single antimony adatom on suspended monolayer WS2 (1H polytype) without defects was studied in HSE06+rVV10 on r²SCAN+rVV10 geometries (remark: not checked against measurements; assumes that the spin changes freely), where its permeation barrier across the sheet, referenced to the landing site equals 7.58 eV.